Calculated properties

| Compound | Symmetry | Theory | Remark | Formation energy [eV/atom] |
|---|---|---|---|---|
| La4YIn5 | P4/mmm | DFT-r2SCAN | - | -0.64 |
| Na2LiRhH6 | No. 225 | LAK | doubtful: it includes the strain energy of another functional's geometry | -0.45 |
| PtAuAg10 | No. 8 | vdW-DF | doubtful: it includes the strain energy of another functional's geometry | 0.10 |
| SrRh2Sn2 | I4/mmm | PET-OMat-S (machine-learned potential) | - | -0.61 |
| MnFe2Co2 | No. 69 | DFT-PBEsol | - | 0.08 |
| ordered In0.2Ga0.8P | No. 160 | DFT-r2SCAN | doubtful: it includes the strain energy of another functional's geometry | -0.46 |
| Fe5B2 | No. 65 | DFT-HSE06 | doubtful: it includes the strain energy of another functional's geometry | -0.13 |
| HfZrTaSe6 | No. 8 | DFT (LDA) | doubtful: it includes the strain energy of another functional's geometry | -1.13 |
| ordered Mg0.5Zn0.25Hg0.25SiAs2 | No. 6 | DFT-PBEsol | - | -0.09 |
| ordered TiIrSi0.25Ge0.75 | No. 6 | DFT-PBEsol | - | -0.83 |
| ordered InAl0.5Ga0.5O3 | No. 8 | r2SCAN+D3(BJ) | - | -2.23 |
| ordered Cd0.75Mg0.125Zn0.125S0.75Se0.25 | No. 42 | DFT-PBEsol | - | -0.72 |